Calculated properties

## FePdNi in P-6m2
r2SCAN+rVV10 results
remark: doubtful: it includes the strain energy of another functional's geometry
E − E(C2/m): 60.88 meV/atom

## TiNb6Ge in Amm2
MACE-MPA-0 (machine-learned potential) results
volume per atom: 17.5 Å3/atom

## B4Mo3Pt in Pmmm
GGA-PBEsol results
near-Fermi-level density of states (DOS, window half-width ≈ 0.2 eV): 0.476 states/eV per atom

## Bi2O6U in P-3m1, +1.5% biaxial strain in the (0001) plane
r²SCAN results
E(ε) − E(0): 4.742 meV/atom
mean biaxial stress (tension positive): 3.586 GPa